## B₂O₆S (P2₁/c)
r2SCAN+rVV10 results
net magnetization: 0.00 Bohr magnetons per atom

## N₅TiW₂Zr (R3m)
r2SCAN meta-GGA results
net magnetization: 0.00 Bohr magnetons per atom

## InSn3 (P-4m2)
r2SCAN+rVV10 results
net magnetization: 0.00 Bohr magnetons per atom

## Hg₃K₄MoS₈ (P2)
r2SCAN+rVV10 results
net magnetization: 0.00 Bohr magnetons per atom

## Mg2PBr (Pna21)
r2SCAN meta-GGA results
net magnetization: 0.00 Bohr magnetons per atom

## CsN₁₆Si₈Ta₃W (P6̄m2)
r2SCAN meta-GGA results
net magnetization: 0.00 Bohr magnetons per atom

## COZr₂ (P4/mmm)
r2SCAN meta-GGA results
net magnetization: 0.00 Bohr magnetons per atom

## C40 Ge₂Ta (P6₄22)
r2SCAN meta-GGA results
net magnetization: 0.00 Bohr magnetons per atom

## Pt₂Zn (P3̄m1)
r2SCAN meta-GGA results
net magnetization: 0.00 Bohr magnetons per atom

## GeHg₁₀S₈Se₄Tc (Pc)
r2SCAN+rVV10 results
net magnetization: 0.00 Bohr magnetons per atom

## Ge₅InPt₃ (Imm2)
r2SCAN meta-GGA results
net magnetization: 0.00 Bohr magnetons per atom

## AlGe₃Ru₄ (Pmmm)
r2SCAN meta-GGA results
net magnetization: 0.00 Bohr magnetons per atom

## Li₄Ni₅O₁₂ (C2/c)
r2SCAN+U results
net magnetization: 0.00 Bohr magnetons per atom

## Al₇Cu₂₄Sb (Imm2)
r2SCAN meta-GGA results
net magnetization: 0.00 Bohr magnetons per atom

## RaGe3 (P63/mmc)
r2SCAN+rVV10 results
net magnetization: 0.00 Bohr magnetons per atom

## SSeSn (P3m1)
r2SCAN meta-GGA results
net magnetization: 0.00 Bohr magnetons per atom